Simulation summary

Task: estimate the r2SCAN+rVV10 with PBEsol's Born charges and ε∞ result for rutile TiO₂ with 1 Ti replaced by Al and 1 O by F in a supercell of 8 formula units (lowest arrangement found, (001) film at +2% biaxial strain, space group Cm, the ideal rutile cell's axes a ≤ b, single domain at 0 K and fixed strain) (remark: this method missed its lab check; the cell is polar, so this may be a frozen ferroelectric's response; r2SCAN+rVV10 missed a lab check of how strain shifts anatase's soft mode; undoped rutile TiO2 comes out much too soft).
Answer: induced polarization along the film normal at E = 1 MV/cm (softer bias polarity) 13.11 μC/cm2 and energy density ∫E dP on charging to 1 MV/cm in the softer of the two out-of-plane directions 6.30 J/cm³

Q: What does DFT (LDA) give for a rutile cell of 8 TiO₂ formula units with 2 Ti replaced with Al and 1 O atom removed (lowest arrangement found, (100) film at -1% biaxial strain, space group P1, the ideal rutile cell's axes, single domain at 0 K and fixed strain) (remark: the same calculation in r2SCAN+rVV10 missed its lab check; r2SCAN+rVV10 missed a lab check of how strain shifts anatase's soft mode; undoped rutile TiO2 comes out much too soft)?
A: The induced polarization along the film normal at E = 1 MV/cm (softer bias polarity) is 2.99 μC/cm2 and the energy density ∫E dP on charging to 1 MV/cm in the softer of the two out-of-plane directions is 1.53 J/cm³.

Q: What does r2SCAN+rVV10 with PBEsol's Born charges and ε∞ give for rutile TiO₂ ((101) film at +0.5% biaxial strain, space group P1, the ideal rutile cell's axes, single domain at 0 K and fixed strain) (remark: this method missed its lab check; its symmetry isn't settled; r2SCAN+rVV10 missed a lab check of how strain shifts anatase's soft mode; undoped rutile TiO2 comes out much too soft)?
A: The induced polarization along the film normal at E = 1 MV/cm (softer bias polarity) is 25.72 μC/cm2 and the energy density ∫E dP on charging to 1 MV/cm in the softer of the two out-of-plane directions is 10.56 J/cm³.

Q: What does DFT (LDA) give for perovskite NaTaO3 ((001) film at +3% biaxial strain, space group Cc, pseudocubic axes a ≤ b, single domain at 0 K and fixed strain) (remark: the same calculation in r2SCAN+rVV10 missed its lab check; the cell is polar, so this may be a frozen ferroelectric's response; r2SCAN+rVV10 missed a lab check of how strain shifts anatase's soft mode; the soft mode is very sensitive to the pseudopotentials)?
A: The induced polarization along the film normal at E = 1 MV/cm (softer bias polarity) is 5.46 μC/cm2 and the energy density ∫E dP on charging to 1 MV/cm in the softer of the two out-of-plane directions is 2.69 J/cm³.

Task: estimate the DFT (LDA) result for rutile TiO2 with 2 Al for Ti and 1 O vacancy in 8 formula units (lowest arrangement found, (110) film strained 50% of the way to the lattice of MoO2, space group Cm, the ideal rutile cell's axes a ≤ b, single domain at 0 K and fixed strain) (remark: the same calculation in r2SCAN+rVV10 missed its lab check; the field probably drives it into or near another form; the cell is polar, so this may be a frozen ferroelectric's response; r2SCAN+rVV10 missed a lab check of how strain shifts anatase's soft mode; undoped rutile TiO2 comes out much too soft).
Answer: induced polarization along the film normal at E = 1 MV/cm (softer bias polarity) 19.42 μC/cm2 and energy density ∫E dP on charging to 1 MV/cm in the softer of the two out-of-plane directions 12.23 J/cm³

Task: estimate the DFT (LDA) result for rock-salt MgO with 1 Be for Mg in 16 formula units ((001) film at 0% biaxial strain, space group R3m, pseudocubic axes a ≤ b, single domain at 0 K and fixed strain) (remark: not checked against measurements; r2SCAN+rVV10 missed a lab check of how strain shifts anatase's soft mode; r2SCAN+rVV10 misses the rise in permittivity seen in real (Be,Mg)O films).
Answer: induced polarization along the film normal at E = 1 MV/cm (softer bias polarity) 0.80 μC/cm2 and energy density ∫E dP on charging to 1 MV/cm in the softer of the two out-of-plane directions 0.40 J/cm³

Q: What does DFT (LDA) give for rutile TiO2 with 2 Al for Ti and 1 O vacancy in 16 formula units (lowest arrangement found, (100) film at +1% biaxial strain, space group P1, the ideal rutile cell's axes, single domain at 0 K and fixed strain) (remark: the same calculation in r2SCAN+rVV10 missed its lab check; the rutile cell can't hold a distortion that may lower it; the cell is polar, so this may be a frozen ferroelectric's response; r2SCAN+rVV10 missed a lab check of how strain shifts anatase's soft mode; undoped rutile TiO2 comes out much too soft)?
A: The induced polarization along the film normal at E = 1 MV/cm (softer bias polarity) is 7.44 μC/cm2 and the energy density ∫E dP on charging to 1 MV/cm in the softer of the two out-of-plane directions is 3.64 J/cm³.

Task: estimate the DFT (LDA) result for rock-salt MgO with 4 Be for Mg in 16 formula units (one quasi-random cell, (001) film clamped to the lattice of TiN, space group P1, pseudocubic axes a ≤ b, single domain at 0 K and fixed strain) (remark: not checked against measurements; r2SCAN+rVV10 missed a lab check of how strain shifts anatase's soft mode; r2SCAN+rVV10 misses the rise in permittivity seen in real (Be,Mg)O films).
Answer: induced polarization along the film normal at E = 1 MV/cm (softer bias polarity) 0.73 μC/cm2 and energy density ∫E dP on charging to 1 MV/cm in the softer of the two out-of-plane directions 0.37 J/cm³

Task: estimate the DFT (LDA) result for rutile TiO2 with 1 Al for Ti and 1 interstitial H in 8 formula units (lowest arrangement found, (110) film at -2% biaxial strain, space group P1, the ideal rutile cell's axes a ≤ b, single domain at 0 K and fixed strain) (remark: the same calculation in r2SCAN+rVV10 missed its lab check; the cell is polar, so this may be a frozen ferroelectric's response; r2SCAN+rVV10 missed a lab check of how strain shifts anatase's soft mode; undoped rutile TiO2 comes out much too soft).
Answer: induced polarization along the film normal at E = 1 MV/cm (softer bias polarity) 7.28 μC/cm2 and energy density ∫E dP on charging to 1 MV/cm in the softer of the two out-of-plane directions 3.88 J/cm³

Task: estimate the r2SCAN+rVV10 with PBEsol's Born charges and ε∞ result for SrTiO₃ crystallized in a perovskite lattice ((110) film at +1% biaxial strain, space group Cc, pseudocubic axes a ≤ b, single domain at 0 K and fixed strain) (remark: this method missed its lab check; seems to include a switch that may be irreversible; the cell is polar, so this may be a frozen ferroelectric's response; its symmetry isn't settled; r2SCAN+rVV10 missed a lab check of how strain shifts anatase's soft mode; omits the quantum motion that keeps real SrTiO3 non-polar).
Answer: induced polarization along the film normal at E = 1 MV/cm (softer bias polarity) 31.87 μC/cm2 and energy density ∫E dP on charging to 1 MV/cm in the softer of the two out-of-plane directions 5.92 J/cm³

Task: estimate the r2SCAN+rVV10 with PBEsol's Born charges and ε∞ result for a perovskite cell of 8 SrTiO₃ units with 4 of its strontium atoms replaced by barium (one quasi-random cell, (111) film at +2% biaxial strain, space group Cc, pseudocubic axes a ≤ b ≤ c, single domain at 0 K and fixed strain) (remark: this method missed its lab check; for one orientation of the dopants; the cell is polar, so this may be a frozen ferroelectric's response; r2SCAN+rVV10 missed a lab check of how strain shifts anatase's soft mode; omits the quantum motion that keeps real SrTiO3 non-polar).
Answer: induced polarization along the film normal at E = 1 MV/cm (softer bias polarity) 4.74 μC/cm2 and energy density ∫E dP on charging to 1 MV/cm in the softer of the two out-of-plane directions 2.37 J/cm³

Q: What does DFT-PBEsol give for a perovskite cell of 4 SrTiO₃ units with 1 of its titanium atoms replaced by hafnium ((001) film at +2% biaxial strain, space group P1, pseudocubic axes a ≤ b, single domain at 0 K and fixed strain) (remark: the same calculation in r2SCAN+rVV10 missed its lab check; for one orientation of the dopants; seems to include a switch that may be irreversible; the cell is polar, so this may be a frozen ferroelectric's response; r2SCAN+rVV10 missed a lab check of how strain shifts anatase's soft mode; omits the quantum motion that keeps real SrTiO3 non-polar)?
A: The induced polarization along the film normal at E = 1 MV/cm (softer bias polarity) is 23.42 μC/cm2 and the energy density ∫E dP on charging to 1 MV/cm in the softer of the two out-of-plane directions is 2.30 J/cm³.

Q: What does DFT-PBEsol give for rock-salt-structured MgO with Mg-site Be substitution (2 in 16 f.u.) (one quasi-random cell, (001) film at +2% biaxial strain, space group P1, pseudocubic axes a ≤ b, single domain at 0 K and fixed strain) (remark: not checked against measurements; r2SCAN+rVV10 missed a lab check of how strain shifts anatase's soft mode; r2SCAN+rVV10 misses the rise in permittivity seen in real (Be,Mg)O films)?
A: The induced polarization along the film normal at E = 1 MV/cm (softer bias polarity) is 0.70 μC/cm2 and the energy density ∫E dP on charging to 1 MV/cm in the softer of the two out-of-plane directions is 0.35 J/cm³.

Q: What does r2SCAN+rVV10 with PBEsol's Born charges and ε∞ give for BaTiO₃ crystallized in a perovskite lattice ((001) film clamped to the lattice of SrRuO3, space group P4mm, pseudocubic axes a ≤ b, single domain at 0 K and fixed strain) (remark: this method missed its lab check; the cell is polar, so this may be a frozen ferroelectric's response; r2SCAN+rVV10 missed a lab check of how strain shifts anatase's soft mode)?
A: The induced polarization along the film normal at E = 1 MV/cm (softer bias polarity) is 1.69 μC/cm2 and the energy density ∫E dP on charging to 1 MV/cm in the softer of the two out-of-plane directions is 0.86 J/cm³.

Task: estimate the DFT-PBEsol result for a perovskite cell of 4 SrTiO₃ units with 1 of its strontium atoms replaced by barium ((001) film at 0% biaxial strain, space group Pm, pseudocubic axes a ≤ b, single domain at 0 K and fixed strain) (remark: the same calculation in r2SCAN+rVV10 missed its lab check; for one orientation of the dopants; seems to include a switch that may be irreversible; the cell is polar, so this may be a frozen ferroelectric's response; r2SCAN+rVV10 missed a lab check of how strain shifts anatase's soft mode; omits the quantum motion that keeps real SrTiO3 non-polar).
Answer: induced polarization along the film normal at E = 1 MV/cm (softer bias polarity) 37.49 μC/cm2 and energy density ∫E dP on charging to 1 MV/cm in the softer of the two out-of-plane directions 3.77 J/cm³

Q: What does r2SCAN+rVV10 with PBEsol's Born charges and ε∞ give for perovskite SrTiO₃:La,Al (1 La_Sr + 1 Al_Ti per 4 f.u.) (lowest arrangement found, (001) film clamped to the lattice of SrVO3, space group P2, pseudocubic axes a ≤ b, single domain at 0 K and fixed strain) (remark: this method missed its lab check; for one orientation of the dopants; r2SCAN+rVV10 missed a lab check of how strain shifts anatase's soft mode; omits the quantum motion that keeps real SrTiO3 non-polar)?
A: The induced polarization along the film normal at E = 1 MV/cm (softer bias polarity) is 6.01 μC/cm2 and the energy density ∫E dP on charging to 1 MV/cm in the softer of the two out-of-plane directions is 2.94 J/cm³.

Task: estimate the DFT-PBEsol result for perovskite BaTiO3 ((110) film at -2% biaxial strain, space group Amm2, pseudocubic axes a ≤ b, single domain at 0 K and fixed strain) (remark: the same calculation in r2SCAN+rVV10 missed its lab check; the cell is polar, so this may be a frozen ferroelectric's response; r2SCAN+rVV10 missed a lab check of how strain shifts anatase's soft mode).
Answer: induced polarization along the film normal at E = 1 MV/cm (softer bias polarity) 3.87 μC/cm2 and energy density ∫E dP on charging to 1 MV/cm in the softer of the two out-of-plane directions 2.01 J/cm³

Q: What does DFT-PBEsol give for rutile TiO2 with 1 Si for Ti in 8 formula units ((110) film clamped to the lattice of RuO2, space group P1, the ideal rutile cell's axes a ≤ b, single domain at 0 K and fixed strain) (remark: the same calculation in r2SCAN+rVV10 missed its lab check; for one orientation of the dopants; seems to include a switch that may be irreversible; the cell is polar, so this may be a frozen ferroelectric's response; r2SCAN+rVV10 missed a lab check of how strain shifts anatase's soft mode; undoped rutile TiO2 comes out much too soft)?
A: The induced polarization along the film normal at E = 1 MV/cm (softer bias polarity) is 16.58 μC/cm2 and the energy density ∫E dP on charging to 1 MV/cm in the softer of the two out-of-plane directions is 7.25 J/cm³.

Q: What does DFT-PBEsol give for a rutile cell of 8 TiO₂ formula units with 2 Ti replaced with Sc and 1 O atom removed (lowest arrangement found, (101) film clamped to the lattice of SnO2, space group P1, the ideal rutile cell's axes, single domain at 0 K and fixed strain) (remark: the same calculation in r2SCAN+rVV10 missed its lab check; r2SCAN+rVV10 missed a lab check of how strain shifts anatase's soft mode; undoped rutile TiO2 comes out much too soft)?
A: The induced polarization along the film normal at E = 1 MV/cm (softer bias polarity) is 3.77 μC/cm2 and the energy density ∫E dP on charging to 1 MV/cm in the softer of the two out-of-plane directions is 1.87 J/cm³.

Q: What does DFT (LDA) give for anatase TiO2 with 1 Sn for Ti in 8 formula units ((101) film at +2% biaxial strain, space group Cm, the ideal anatase cell's axes, single domain at 0 K and fixed strain) (remark: the same calculation in r2SCAN+rVV10 missed its lab check; r2SCAN+rVV10 missed a lab check of how strain shifts anatase's soft mode)?
A: The induced polarization along the film normal at E = 1 MV/cm (softer bias polarity) is 3.30 μC/cm2 and the energy density ∫E dP on charging to 1 MV/cm in the softer of the two out-of-plane directions is 1.64 J/cm³.

Q: What does DFT (LDA) give for rutile TiO2 with 1 Al for Ti and 1 F for O in 8 formula units (lowest arrangement found, (110) film clamped to the lattice of IrO2, space group Cm, the ideal rutile cell's axes a ≤ b, single domain at 0 K and fixed strain) (remark: the same calculation in r2SCAN+rVV10 missed its lab check; the cell is polar, so this may be a frozen ferroelectric's response; r2SCAN+rVV10 missed a lab check of how strain shifts anatase's soft mode; undoped rutile TiO2 comes out much too soft)?
A: The induced polarization along the film normal at E = 1 MV/cm (softer bias polarity) is 7.26 μC/cm2 and the energy density ∫E dP on charging to 1 MV/cm in the softer of the two out-of-plane directions is 3.59 J/cm³.

Task: estimate the DFT (LDA) result for rutile TiO2 with 2 Y for Ti and 1 O vacancy in 8 formula units (lowest arrangement found, (110) film at -2% biaxial strain, space group P1, the ideal rutile cell's axes a ≤ b, single domain at 0 K and fixed strain) (remark: the same calculation in r2SCAN+rVV10 missed its lab check; for one orientation of the dopants; the cell is polar, so this may be a frozen ferroelectric's response; r2SCAN+rVV10 missed a lab check of how strain shifts anatase's soft mode; undoped rutile TiO2 comes out much too soft).
Answer: induced polarization along the film normal at E = 1 MV/cm (softer bias polarity) 1.29 μC/cm2 and energy density ∫E dP on charging to 1 MV/cm in the softer of the two out-of-plane directions 0.65 J/cm³

Q: What does r2SCAN+rVV10 with PBEsol's Born charges and ε∞ give for rutile TiO₂ with 1 Ti replaced by Al and 1 O by F in a supercell of 8 formula units (lowest arrangement found, (101) film clamped to the lattice of RuO2, space group P1, the ideal rutile cell's axes, single domain at 0 K and fixed strain) (remark: this method missed its lab check; for one orientation of the dopants; r2SCAN+rVV10 missed a lab check of how strain shifts anatase's soft mode; undoped rutile TiO2 comes out much too soft)?
A: The induced polarization along the film normal at E = 1 MV/cm (softer bias polarity) is 8.14 μC/cm2 and the energy density ∫E dP on charging to 1 MV/cm in the softer of the two out-of-plane directions is 4.04 J/cm³.

Task: estimate the DFT-PBEsol result for Hf-doped anatase TiO₂ (1 Hf replacing Ti per 8 f.u.) ((101) film at 0% biaxial strain, space group P-42m, the ideal anatase cell's axes, single domain at 0 K and fixed strain) (remark: the same calculation in r2SCAN+rVV10 missed its lab check; r2SCAN+rVV10 missed a lab check of how strain shifts anatase's soft mode).
Answer: induced polarization along the film normal at E = 1 MV/cm (softer bias polarity) 6.32 μC/cm2 and energy density ∫E dP on charging to 1 MV/cm in the softer of the two out-of-plane directions 3.03 J/cm³